{"formula": "orthorhombic ordered InSe₀.₅S₀.₅ (100)", "sg": "Pmn2₁", "case": "6.1 Å thick layer", "xc": "BLYP+D3", "remark": "doubtful: it includes the strain energy of another functional's geometry", "surface energy γ [J/m²]": 0.75}
{"formula": "hexagonal niobium monosulfide (NbS)", "sg": "P6̄m2", "case": "(112̄0) face, 4.9 Å thick layer", "xc": "PET-OMat-S (machine-learned potential)", "surface energy γ [J/m²]": 0.99}
{"formula": "trigonal CdSiCTe (112̄0)", "sg": "P3m1", "case": "7.7 Å thick layer", "xc": "PET-OMat-S (machine-learned potential)", "surface energy γ [J/m²]": 0.33}
{"formula": "hcp cadmium (0001)", "sg": "P6₃/mmc", "case": "10.6 Å thick layer", "xc": "PBEsol", "surface energy γ [J/m²]": 0.36, "experiment": "Cd (phase not stated): mean surface energy = 0.675 J/m² (563 to 573 K)"}